Calculated properties

* bare Co(0001) surface relative to amorphous SiO2 with 4.1 OH nm⁻², initial uptake of dichlorobis(cyclopentadienyl)hafnium with no inhibitor, precursor at 10 Pa: transition-state theory on optB88-vdW//r2SCAN+rVV10 (no better than guessing on published processes) (remark: r2SCAN+rVV10 missed its lab check on sticking probabilities; first steps on ideal surfaces, not a film's selectivity; one patch of a glass that a learned potential made; the reference surface relaxed to a lower form; the slab has a lower form; this approach missed its lab check on selectivity; uptake on Co(0001) may be too high; uptake on SiO2 may be too low) log10(R_Co(0001)/R_SiO2) for uptake at 250 °C 2.2, log10(R_Co(0001)/R_SiO2) for uptake at 350 °C 2.8